- Ge4MnTa (space group No. 12): r2SCAN calculated band gap 0.0 eV
- Cr8HfTi2Zr (space group No. 156), at the lattice parameters of HfZrTi2W8: PBEsol (remark: doubtful) calculated band gap 0.0 eV
- strontium zirconium selenide (SrZrSe3) (space group No. 194), external pressure of 1 GPa: r2SCAN calculated band gap 0.0 eV
- Ca2ZrTiO6 (space group P4mm): HSE06 calculated band gap 4.7 eV
- ordered Ti0.5Zr0.5S2 (space group No. 156): PBE+D3(BJ) calculated band gap 0.3 eV
- AlFeLa2O6 (space group No. 225), external pressure of 3 GPa: PBE calculated band gap 0.2 eV
- 1T-Li2MnO2, +1.5% [0001] uniaxial strain, lateral dimensions fixed: PBEsol calculated band gap 1.0 eV
- tantalum diarsenide (TaAs2) (space group No. 180): LDA (VWN) calculated band gap 0.0 eV
- gallium monophosphide (GaP) (space group No. 194): PBE+D4 calculated band gap 0.0 eV; vs measured: GaP (phase not stated): band gap 2.26 eV (indirect, p-type)
- SSeTi (space group No. 12), at the lattice parameters of HfSSe: r2SCAN+rVV10 calculated band gap 0.4 eV
- BiSbTe3 (space group No. 8): LAK calculated band gap 0.3 eV
- InO3Sc (space group No. 155), under biaxial strain of -1.5% in the (0001) plane: PBEsol0 calculated band gap 5.2 eV
- ordered Ge0.5Si0.5O2 (space group No. 9), under biaxial strain of +2% in the (100) plane: r2SCAN calculated band gap 5.3 eV
- Ga4HgS8Zn (space group No. 5), external pressure of 3 GPa: HSE06@PBE calculated band gap 2.8 eV
- ordered Mg0.5Zn0.5Se (space group No. 156): HSE06@PBE calculated band gap 2.6 eV
- GaIn2Sb3 (space group No. 119): revPBE+D3 calculated band gap 0.0 eV